Computed values

Within r2SCAN+rVV10 shifted to the HSE06 gap, K2LiNp3S8 in P1 is found to have a static refractive index n(0) of 2.33, a high-frequency dielectric constant of 5.44, a refractive index at 589 nm of 2.41, a birefringence Δn at long wavelengths of 0.430, a birefringence at 589 nm of 0.651 and a threshold energy for direct absorption of 1 per micrometer of 1.62 eV.

LiCuNp2O2Te2 in #115 was studied in r2SCAN shifted to the HSE06 gap, where its static refractive index n(0) equals 2.73, its high-frequency dielectric constant equals 7.43, its refractive index at 589 nm equals 3.01, its birefringence Δn at long wavelengths equals 0.051, its birefringence at 589 nm equals 0.116 and its threshold energy for direct absorption of 1 per micrometer equals 2.49 eV.

CsRbNbF6 in #163 was studied in r2SCAN shifted to the HSE06 gap, where its static refractive index n(0) equals 1.46, its high-frequency dielectric constant equals 2.14, its refractive index at 589 nm equals 1.47, its birefringence Δn at long wavelengths equals 0.012, its birefringence at 589 nm equals 0.013 and its threshold energy for direct absorption of 1 per micrometer equals 5.39 eV.

Within r2SCAN+U+rVV10 shifted to the HSE06 gap, TlCrVCl6 in #163 is found to have a static refractive index n(0) of 1.96, a high-frequency dielectric constant of 3.84, a refractive index at 589 nm of 1.91, a birefringence Δn at long wavelengths of 0.041, a birefringence at 589 nm of 0.280 and a threshold energy for direct absorption of 1 per micrometer of 1.85 eV.